First-principles data

Cu2NiPbO4 (copper nickel lead oxide) (P2/m)
functional: PBEsol+DMFT
remark: not the ground state
largest local d moment surviving at long times in the paramagnet: 1.872 μB
largest instantaneous d-shell magnetic moment: 1.913 μB

Fe8Co2SnGe (iron cobalt tin germanide) (I4/mmm)
functional: PET-OMat-S (machine-learned potential)
arithmetic mean of the Voigt and Reuss shear moduli: 62.75 GPa
polycrystalline Young's modulus (Hill): 160.1 GPa
elastic constant C11: 211.1 GPa
elastic constant C12: 39.93 GPa
elastic constant C13: 95.60 GPa
elastic constant C33: 189.7 GPa